Relaxed structures from a DFT study of Mn on Ge's site at the perfect screw dislocation in Ge (Fd-3m)

They can include metastable forms and reference structures, such as a clean host or a free molecule. Learned potentials proposed many of the starting structures, and made any amorphous part.

The defect in the dipole's cell (Ge575Mn, net moment 3 μB), relaxed in r2SCAN:
576
Lattice="21.2816 -19.7002 2.0054 20.7081 19.7002 -2.014 0 0 16.0607" pbc="T T T"
Ge 30.175 10.252 -1.007
Ge 27.843 9.47 -0.775
Ge 13.867 6.906 -0.66
Ge 13.87 9.366 -0.727
Ge 25.531 6.186 -0.568
Ge 16.186 10.21 -0.585
Ge 23.177 10.284 -0.571
Ge 16.18 12.672 -0.551
Ge 25.487 13.589 -0.61
Ge 18.558 6.139 -0.49
Ge 20.873 6.982 -0.481
Ge 20.859 9.443 -0.526
Ge 23.166 12.747 -0.516
Ge 18.496 13.511 -0.473
Ge 18.593 3.681 -0.342
Ge 18.466 15.97 -0.335
Ge 20.773 16.823 -0.312
Ge 20.7 19.28 -0.053
Ge 16.453 0.38 -0.031
Ge 40.784 0.405 0.007
Ge 14.194 -0.472 0.051
Ge 28.167 -0.349 0.055
Ge 5.832 0.471 0.087
Ge 25.783 -3.647 0.416
Ge 14.117 -2.936 0.376
Ge 5.712 2.921 0.377
Ge 36.044 3.628 0.407
Mn 30.492 0.531 0.477
Ge 33.71 2.795 0.526
Ge 28.11 -2.803 0.586
Ge 8.046 3.671 0.631
Ge 11.827 -6.293 0.748
Ge 11.837 -3.873 0.67
Ge 8.046 6.151 0.734
Ge 30.458 -6.965 0.875
Ge 31.354 6.961 0.868
Ge 31.357 9.425 0.948
Ge 10.36 9.421 1.01
Ge 9.473 -6.986 1.083
Ge 10.361 6.953 1.091
Ge 32.763 -6.129 1.215
Ge 29.04 3.754 1.212
Ge 29.016 6.204 1.186
Ge 12.693 10.206 1.228
Ge 32.744 -3.634 1.315
Ge 26.678 10.287 1.278
Ge 26.674 12.757 1.344
Ge 7.063 -2.775 1.438
Ge 12.756 2.799 1.405
Ge 15.054 6.106 1.395
Ge 17.362 9.404 1.438
Ge 24.352 9.468 1.418
Ge 15.004 13.496 1.441
Ge 15.075 3.645 1.549
Ge 22.047 6.168 1.534
Ge 17.373 6.944 1.49
Ge 24.365 7.005 1.45
Ge 19.679 10.244 1.481
Ge 19.666 12.703 1.527
Ge 21.98 13.546 1.515
Ge 4.748 -3.641 1.562
Ge 35.085 -2.912 1.583
Ge 26.74 2.896 1.574
Ge 10.756 -0.566 1.678
Ge 19.77 2.859 1.701
Ge 22.077 3.706 1.674
Ge 21.945 16.004 1.663
Ge 34.91 -0.462 1.883
Ge 26.735 0.423 1.897
Ge 17.55 -0.451 2.037
Ge 24.445 -0.397 1.983
Ge 2.278 0.438 1.99
Ge 12.974 0.371 1.966
Ge 19.854 0.404 1.983
Ge 37.253 0.382 1.99
Ge 6.972 -0.34 2.116
Ge 20.028 -16.839 2.279
Ge 22.336 -15.986 2.3
Ge 22.249 -3.696 2.306
Ge 17.6 -2.908 2.28
Ge 22.317 -13.526 2.437
Ge 19.959 -6.998 2.442
Ge 15.291 -3.752 2.384
Ge 24.558 -2.845 2.351
Ge 37.24 2.831 2.358
Ge 4.538 3.739 2.389
Ge 17.649 -12.764 2.48
Ge 24.632 -12.686 2.513
Ge 17.647 -10.301 2.531
Ge 24.634 -10.224 2.548
Ge 19.965 -9.46 2.487
Ge 15.302 -6.21 2.525
Ge 22.274 -6.155 2.453
Ge 15.326 -13.602 2.571
Ge 26.96 -6.92 2.627
Ge 10.625 -2.891 2.616
Ge 12.984 -9.497 2.736
Ge 26.951 -9.38 2.689
Ge 12.988 -7.045 2.742
Ge 29.323 -3.653 2.711
Ge 32.514 3.639 2.666
Ge 29.297 -6.125 2.827
Ge 9.201 3.007 2.765
Ge 32.534 6.108 2.806
Ge 30.09 0.512 3.026
Ge 30.175 10.262 3.012
Ge 9.102 0.597 3.05
Ge 33.971 -7.035 3.22
Ge 8.298 -6.129 3.161
Ge 30.173 2.94 3.213
Ge 11.55 6.114 3.17
Ge 8.314 -3.654 3.284
Ge 11.554 3.643 3.315
Ge 27.859 6.992 3.254
Ge 13.865 9.399 3.287
Ge 27.849 9.461 3.254
Ge 31.622 -2.855 3.382
Ge 13.874 6.933 3.358
Ge 16.188 10.219 3.428
Ge 23.173 10.276 3.441
Ge 25.481 13.577 3.392
Ge 18.549 6.132 3.522
Ge 25.535 6.188 3.45
Ge 20.866 6.975 3.529
Ge 20.854 9.436 3.486
Ge 16.176 12.679 3.46
Ge 23.162 12.738 3.495
Ge 18.492 13.518 3.541
Ge 36.266 -3.743 3.585
Ge 3.541 -2.838 3.63
Ge 16.268 2.819 3.617
Ge 25.561 3.726 3.576
Ge 38.577 -2.906 3.694
Ge 23.252 2.89 3.701
Ge 18.581 3.671 3.668
Ge 18.465 15.979 3.681
Ge 20.771 16.827 3.706
Ge 38.507 -0.447 3.937
Ge 27.966 -0.346 3.934
Ge 3.374 -0.393 3.986
Ge 21.029 -0.42 4.015
Ge 16.316 0.373 3.99
Ge 23.32 0.434 3.975
Ge 33.94 0.371 4.05
Ge 40.815 0.403 3.991
Ge 20.686 19.281 3.987
Ge 13.995 -0.488 4.101
Ge 5.633 0.458 4.066
Ge 23.515 -16.808 4.279
Ge 18.849 -16.028 4.321
Ge 18.77 -3.729 4.304
Ge 21.078 -2.876 4.28
Ge 18.792 -6.188 4.442
Ge 25.749 -3.646 4.429
Ge 14.115 -2.936 4.389
Ge 31.731 -0.551 4.431
Ge 5.71 2.922 4.392
Ge 36.057 3.647 4.432
Ge 18.828 -13.566 4.464
Ge 25.805 -13.503 4.523
Ge 21.145 -12.722 4.455
Ge 21.14 -10.26 4.497
Ge 23.458 -9.419 4.54
Ge 16.476 -7.028 4.52
Ge 23.454 -6.956 4.487
Ge 14.156 -12.788 4.629
Ge 16.477 -9.488 4.554
Ge 25.772 -6.112 4.587
Ge 11.78 -3.686 4.645
Ge 28.062 -2.785 4.558
Ge 33.738 2.805 4.569
Ge 28.127 -12.688 4.697
Ge 14.161 -10.331 4.694
Ge 28.13 -10.231 4.712
Ge 11.781 -6.166 4.749
Ge 7.99 3.858 4.685
Ge 8.001 6.278 4.764
Ge 30.47 -6.991 4.896
Ge 31.35 6.954 4.881
Ge 30.459 -9.451 4.968
Ge 10.366 9.423 5.027
Ge 31.354 9.42 4.96
Ge 9.466 -6.97 5.108
Ge 10.357 6.964 5.101
Ge 32.824 -6.299 5.227
Ge 29.033 6.157 5.237
Ge 32.834 -3.879 5.301
Ge 29.039 3.684 5.323
Ge 12.698 10.198 5.276
Ge 26.664 10.305 5.285
Ge 7.07 -2.815 5.42
Ge 15.052 6.093 5.408
Ge 24.347 9.467 5.432
Ge 26.658 12.765 5.359
Ge 12.766 2.761 5.452
Ge 22.04 6.169 5.545
Ge 17.372 6.938 5.506
Ge 24.356 7.005 5.463
Ge 17.361 9.402 5.452
Ge 19.681 10.243 5.495
Ge 19.668 12.706 5.539
Ge 15.016 13.484 5.469
Ge 21.985 13.55 5.529
Ge 4.751 -3.661 5.565
Ge 35.107 -2.934 5.607
Ge 26.715 2.916 5.604
Ge 15.084 3.625 5.57
Ge 9.068 0.55 5.693
Ge 19.762 2.859 5.711
Ge 22.069 3.709 5.683
Ge 21.952 16.012 5.677
Ge 35.182 -0.471 5.947
Ge 26.805 0.464 5.924
Ge 17.548 -0.455 6
Ge 6.85 -0.388 5.983
Ge 24.499 -0.388 6.016
Ge 19.835 0.403 5.967
Ge 37.438 0.378 6.021
Ge 12.858 0.327 6.13
Ge 2.279 0.436 6.055
Ge 20.037 -16.843 6.287
Ge 22.345 -15.995 6.309
Ge 22.249 -3.689 6.326
Ge 17.592 -2.909 6.285
Ge 22.323 -13.535 6.45
Ge 15.286 -3.758 6.402
Ge 24.559 -2.838 6.377
Ge 37.272 2.824 6.363
Ge 4.537 3.738 6.401
Ge 17.654 -12.754 6.497
Ge 24.638 -12.694 6.528
Ge 17.649 -10.294 6.548
Ge 19.967 -9.453 6.505
Ge 19.961 -6.993 6.461
Ge 15.301 -6.216 6.531
Ge 22.276 -6.149 6.47
Ge 15.336 -13.592 6.598
Ge 24.632 -10.234 6.562
Ge 26.95 -6.955 6.632
Ge 9.2 2.874 6.632
Ge 12.977 -9.494 6.72
Ge 26.957 -9.421 6.696
Ge 12.979 -7.034 6.706
Ge 29.27 -3.674 6.684
Ge 32.505 3.636 6.702
Ge 29.275 -6.143 6.827
Ge 10.627 -3.019 6.779
Ge 32.521 6.112 6.825
Ge 31.742 -0.639 7.013
Ge 30.171 10.257 7.023
Ge 10.727 -0.61 7.064
Ge 8.277 -6.126 7.185
Ge 31.626 -3.051 7.235
Ge 11.53 6.106 7.178
Ge 27.833 7.038 7.242
Ge 33.984 -7.051 7.289
Ge 8.275 -3.656 7.33
Ge 30.189 2.878 7.347
Ge 11.513 3.633 7.299
Ge 13.873 9.357 7.305
Ge 27.836 9.487 7.252
Ge 13.869 6.9 7.372
Ge 16.188 10.206 7.448
Ge 25.486 13.589 7.416
Ge 18.558 6.139 7.54
Ge 25.524 6.196 7.465
Ge 20.874 6.981 7.548
Ge 20.858 9.442 7.504
Ge 23.177 10.283 7.458
Ge 16.183 12.669 7.483
Ge 23.165 12.747 7.513
Ge 36.281 -3.758 7.604
Ge 3.558 -2.84 7.638
Ge 16.288 2.827 7.644
Ge 25.54 3.738 7.605
Ge 18.497 13.509 7.561
Ge 38.584 -2.91 7.722
Ge 23.233 2.894 7.714
Ge 18.595 3.681 7.689
Ge 18.467 15.969 7.703
Ge 20.772 16.823 7.724
Ge 33.861 0.321 7.913
Ge 38.539 -0.457 8.01
Ge 3.503 -0.392 8.014
Ge 20.982 -0.419 8.018
Ge 27.84 -0.393 8.038
Ge 16.46 0.382 8
Ge 23.277 0.436 7.969
Ge 40.814 0.405 8.037
Ge 20.692 19.278 7.995
Ge 14.198 -0.471 8.082
Ge 5.825 0.47 8.119
Ge 23.511 -16.806 8.304
Ge 18.867 -16.02 8.332
Ge 18.76 -3.724 8.317
Ge 21.065 -2.875 8.294
Ge 30.051 0.557 8.295
Ge 25.749 -3.665 8.443
Ge 14.119 -2.935 8.405
Ge 5.709 2.919 8.407
Ge 36.071 3.627 8.431
Ge 18.838 -13.562 8.476
Ge 25.808 -13.503 8.547
Ge 21.152 -12.72 8.465
Ge 21.143 -10.261 8.51
Ge 16.466 -7.027 8.537
Ge 23.452 -6.961 8.502
Ge 18.782 -6.185 8.457
Ge 14.145 -12.773 8.645
Ge 16.472 -9.487 8.571
Ge 23.459 -9.421 8.553
Ge 25.771 -6.128 8.596
Ge 28.065 -2.823 8.588
Ge 33.757 2.763 8.55
Ge 14.145 -10.304 8.706
Ge 11.838 -3.872 8.7
Ge 8.043 3.668 8.661
Ge 28.121 -12.669 8.763
Ge 28.125 -10.216 8.757
Ge 11.827 -6.291 8.777
Ge 8.044 6.147 8.765
Ge 30.463 -6.981 8.903
Ge 31.351 6.975 8.901
Ge 30.463 -9.446 8.983
Ge 10.359 9.413 9.041
Ge 31.359 9.437 8.977
Ge 9.472 -6.983 9.113
Ge 10.36 6.947 9.122
Ge 32.789 -6.207 9.248
Ge 28.998 6.281 9.23
Ge 32.796 -3.743 9.331
Ge 28.995 3.859 9.301
Ge 12.697 10.182 9.268
Ge 26.675 10.298 9.31
Ge 12.756 2.8 9.436
Ge 15.054 6.106 9.429
Ge 26.672 12.765 9.375
Ge 7.061 -2.774 9.467
Ge 17.374 6.942 9.522
Ge 24.361 7.011 9.485
Ge 17.363 9.402 9.471
Ge 24.351 9.473 9.45
Ge 19.68 10.243 9.513
Ge 15.006 13.484 9.481
Ge 21.98 13.545 9.547
Ge 4.746 -3.641 9.592
Ge 35.109 -2.94 9.616
Ge 26.717 2.922 9.614
Ge 15.076 3.645 9.582
Ge 22.046 6.169 9.567
Ge 19.666 12.702 9.56
Ge 10.757 -0.564 9.707
Ge 19.77 2.86 9.735
Ge 22.078 3.708 9.712
Ge 21.944 16.004 9.697
Ge 35.017 -0.487 9.92
Ge 24.384 -0.394 10.034
Ge 2.272 0.435 10.03
Ge 12.976 0.373 9.997
Ge 19.856 0.406 10.027
Ge 37.32 0.376 10.022
Ge 26.642 0.457 9.962
Ge 17.552 -0.449 10.074
Ge 6.969 -0.34 10.147
Ge 20.038 -16.839 10.307
Ge 22.343 -15.985 10.329
Ge 22.242 -3.696 10.338
Ge 17.601 -2.907 10.313
Ge 15.292 -3.75 10.416
Ge 24.547 -2.842 10.383
Ge 37.26 2.827 10.384
Ge 4.537 3.737 10.421
Ge 22.32 -13.526 10.467
Ge 17.655 -12.762 10.508
Ge 24.634 -12.687 10.543
Ge 19.966 -9.459 10.517
Ge 19.957 -6.998 10.472
Ge 22.271 -6.155 10.483
Ge 15.335 -13.604 10.599
Ge 17.648 -10.3 10.56
Ge 24.633 -10.226 10.577
Ge 15.303 -6.208 10.556
Ge 10.626 -2.889 10.646
Ge 26.949 -9.385 10.717
Ge 26.954 -6.927 10.651
Ge 29.299 -3.663 10.717
Ge 32.553 3.649 10.677
Ge 12.986 -9.492 10.766
Ge 12.989 -7.041 10.772
Ge 29.29 -6.134 10.843
Ge 9.2 3.008 10.795
Ge 32.547 6.12 10.828
Ge 30.084 0.612 10.894
Ge 30.176 10.273 11.041
Ge 9.101 0.598 11.079
Ge 8.298 -6.125 11.191
Ge 30.205 3.019 11.223
Ge 11.55 6.113 11.202
Ge 33.981 -7.067 11.264
Ge 8.314 -3.651 11.313
Ge 31.63 -2.95 11.324
Ge 11.553 3.643 11.347
Ge 27.85 7.028 11.301
Ge 13.864 9.397 11.331
Ge 27.845 9.487 11.292
Ge 13.874 6.931 11.395
Ge 25.482 13.577 11.425
Ge 25.532 6.199 11.488
Ge 20.855 9.436 11.519
Ge 16.189 10.215 11.463
Ge 23.173 10.277 11.474
Ge 16.176 12.674 11.499
Ge 23.163 12.738 11.527
Ge 36.265 -3.755 11.63
Ge 16.268 2.82 11.65
Ge 25.563 3.738 11.627
Ge 18.549 6.132 11.555
Ge 20.866 6.975 11.563
Ge 18.491 13.517 11.576
Ge 38.571 -2.91 11.734
Ge 3.541 -2.84 11.663
Ge 23.256 2.894 11.741
Ge 18.581 3.671 11.701
Ge 18.459 15.978 11.72
Ge 20.767 16.826 11.741
Ge 27.99 -0.325 11.914
Ge 38.48 -0.455 12.011
Ge 3.373 -0.394 12.022
Ge 16.315 0.374 12.025
Ge 23.33 0.441 12.048
Ge 33.981 0.388 12.033
Ge 40.795 0.398 12.047
Ge 20.68 19.28 12.03
Ge 31.78 -0.606 12.119
Ge 13.995 -0.486 12.133
Ge 21.036 -0.414 12.067
Ge 5.632 0.458 12.099
Ge 23.513 -16.81 12.313
Ge 18.862 -16.025 12.349
Ge 18.775 -3.725 12.337
Ge 21.084 -2.871 12.317
Ge 14.116 -2.934 12.42
Ge 5.709 2.922 12.424
Ge 18.834 -13.564 12.493
Ge 21.15 -12.719 12.484
Ge 21.143 -10.256 12.527
Ge 23.457 -6.951 12.516
Ge 18.796 -6.184 12.474
Ge 25.755 -3.635 12.454
Ge 36.073 3.653 12.453
Ge 25.804 -13.505 12.555
Ge 16.482 -9.483 12.584
Ge 23.461 -9.415 12.57
Ge 16.48 -7.023 12.55
Ge 25.776 -6.106 12.613
Ge 28.071 -2.773 12.576
Ge 33.756 2.824 12.592
Ge 14.167 -12.78 12.654
Ge 28.125 -12.691 12.728
Ge 14.167 -10.324 12.723
Ge 28.126 -10.233 12.742
Ge 11.781 -3.683 12.676
Ge 7.989 3.859 12.717
Ge 11.783 -6.162 12.779
Ge 8.001 6.279 12.796
Ge 30.458 -6.996 12.92
Ge 31.364 6.969 12.905
Ge 30.455 -9.456 12.996
Ge 31.359 9.432 12.984
Ge 9.467 -6.961 13.137
Ge 10.356 6.968 13.132
Ge 10.363 9.429 13.059
Ge 32.809 -6.308 13.25
Ge 32.81 -3.889 13.312
Ge 29.048 6.171 13.253
Ge 12.69 10.217 13.311
Ge 26.663 10.308 13.327
Ge 29.083 3.701 13.361
Ge 15.052 6.091 13.442
Ge 26.659 12.767 13.396
Ge 7.072 -2.815 13.45
Ge 12.765 2.761 13.483
Ge 17.371 6.937 13.538
Ge 24.356 7.008 13.5
Ge 17.362 9.4 13.485
Ge 24.347 9.469 13.466
Ge 19.681 10.242 13.526
Ge 15.006 13.491 13.5
Ge 4.753 -3.661 13.597
Ge 35.074 -2.939 13.638
Ge 26.755 2.916 13.634
Ge 15.082 3.623 13.601
Ge 22.04 6.17 13.579
Ge 19.67 12.704 13.571
Ge 21.987 13.549 13.56
Ge 9.07 0.55 13.722
Ge 19.763 2.861 13.744
Ge 22.071 3.711 13.72
Ge 21.955 16.011 13.707
Ge 17.548 -0.453 14.035
Ge 35.031 -0.48 14.035
Ge 6.853 -0.387 14.013
Ge 19.834 0.405 14.008
Ge 26.952 0.474 14.009
Ge 24.594 -0.367 14.064
Ge 2.275 0.435 14.092
Ge 37.331 0.366 14.085
Ge 12.855 0.326 14.161
Ge 20.032 -16.845 14.324
Ge 22.341 -15.998 14.343
Ge 17.594 -2.907 14.318
Ge 15.288 -3.755 14.434
Ge 22.271 -3.676 14.358
Ge 24.588 -2.822 14.414
Ge 37.248 2.82 14.404
Ge 4.536 3.739 14.433
Ge 22.321 -13.536 14.482
Ge 17.661 -12.749 14.525
Ge 19.974 -9.447 14.535
Ge 19.97 -6.985 14.492
Ge 22.288 -6.14 14.502
Ge 15.344 -13.585 14.624
Ge 24.637 -12.696 14.559
Ge 17.656 -10.287 14.578
Ge 24.63 -10.235 14.593
Ge 15.304 -6.212 14.562
Ge 31.423 -0.615 14.628
Ge 12.983 -9.487 14.749
Ge 26.955 -9.423 14.727
Ge 12.982 -7.028 14.735
Ge 26.945 -6.957 14.66
Ge 29.253 -3.683 14.713
Ge 9.201 2.875 14.663
Ge 32.519 3.688 14.7
Ge 10.628 -3.019 14.809
Ge 32.546 6.147 14.847
Ge 29.266 -6.15 14.853
Ge 10.726 -0.61 15.095
Ge 8.278 -6.126 15.217
Ge 31.591 -2.991 15.207
Ge 11.529 6.109 15.208
Ge 33.965 -7.022 15.329
Ge 30.268 2.748 15.269
Ge 11.513 3.635 15.329
Ge 27.848 7.014 15.277
Ge 8.276 -3.656 15.362
Ge 36.258 -3.751 15.637
Ge 25.559 3.726 15.633
Ge 3.561 -2.84 15.668
Ge 16.287 2.826 15.674
Ge 23.246 2.893 15.742
Ge 38.565 -2.907 15.754
Ge 38.493 -0.453 16.048
Ge 3.512 -0.392 16.042
Ge 21.006 -0.416 16.044
Ge 33.577 0.34 15.997
Ge 23.314 0.435 15.995
Ge 23.509 -16.806 16.338
Ge 18.768 -3.718 16.347
Ge 21.076 -2.871 16.324
Ge 18.851 -16.028 16.365
Ge 18.831 -13.566 16.508
Ge 21.148 -12.723 16.496
Ge 21.144 -10.26 16.541
Ge 23.462 -6.953 16.534
Ge 18.789 -6.178 16.488
Ge 25.808 -13.501 16.579
Ge 16.481 -9.477 16.601
Ge 23.462 -9.418 16.584
Ge 16.473 -7.019 16.567
Ge 25.785 -6.117 16.629
Ge 14.164 -12.751 16.671
Ge 14.156 -10.288 16.736
Ge 28.122 -12.665 16.795
Ge 28.126 -10.21 16.789
Ge 30.463 -9.435 17.015
